Calculated properties

| compound | symmetry | case | method | result |
|---|---|---|---|---|
| Cu2ZnBr4 | I-42m | (101) surface, 5.0 Å film | PBEsol | valence band maximum below the vacuum level 5.47 eV |
| InGa2Al2N5 | Imm2 | neutral In-on-Ga antisite, 30-atom cell | HSE06 | calculated largest gap near EF 2.958 eV; calculated energy gap between occupied and unoccupied states 2.958 eV |
| InAgGeO4 | I-4 | - | r2SCAN | lattice parameter along the a axis 5.440 Å; c lattice constant 7.775 Å; calculated density 5.186 g cm⁻³; avg. NN distance rNN 1.889 Å; shortest interatomic distance d_min 1.758 Å |
| HfTe5 (hafnium pentatelluride) | Cmcm | Bi(Hf) defect, 1 in 6 | HSE06 | calculated energy gap between occupied and unoccupied states 0.000 eV |
| Sr3BeN2O | P4/mmm | - | RS-DDH | calculated largest gap near EF 2.523 eV; calculated energy gap between occupied and unoccupied states 2.523 eV |
| AsP3 | R3 | neutral V(As) defect, 36-atom cell | mBJ | calculated largest gap near EF 0.802 eV; calculated energy gap between occupied and unoccupied states 0.000 eV |
| AlAg2AsS4 | P1 | neutral V(S) defect (site 2 of 4), 32-atom cell | vdW-DF | calculated largest gap near EF 1.282 eV; calculated energy gap between occupied and unoccupied states 1.282 eV |
| Ga6Ir4Y(001) surface | I-42m | 13.8 Å film | r2SCAN | work function φ 4.59 eV |
| SnZr3(111) surface | Pm-3m | 12.7 Å film | r2SCAN | DOS near EF (about ±0.2 eV) 1.087 states/eV per atom |
| Cu3Zr4 | I4/mmm | - | MACE-MPA-0 (machine-learned potential) | B0 106 GPa |
| TiRb2Br4I2(001) surface | C2/m | 12.4 Å film | HSE06 | calculated energy band gap 2.39 eV |
| SrIrRhO6 | P312 | - | PBEsol | DOS near EF (about ±0.4 eV) 0.654 states/eV per atom; spin polarization ratio near the Fermi energy 10.69 %; maximum atom-resolved spin moment 0.540 μB; enthalpy of mixing ΔH_mix from the P-31m end members SrIr2O6 and SrRh2O6 -24.91 meV/atom |
| Pt2BaP2 | I4/mmm | neutral V(Ba) defect, 25-atom cell, from the pure elements | PBEsol | defect formation enthalpy ΔHf 4.03 eV |
| CuTa2O6 (copper(II) tantalate) | Imm2 | - | HSEsol | total magnetic moment per atom 0.11 μB per atom |
| Co4Rh3 | I4/mmm | Ni(Co) defect (site 2 of 2), 1 in 20 | BEEF-vdW | DOS near EF (about ±0.4 eV) 1.346 states/eV per atom; spin polarization ratio near the Fermi energy -24.01 %; net spin magnetic moment per cell 38.27 μB; maximum atom-resolved spin moment 1.759 μB |
| C40 tantalum disilicide | - | - | SG4 | DOS near EF (about ±0.4 eV) 0.303 states/eV per atom |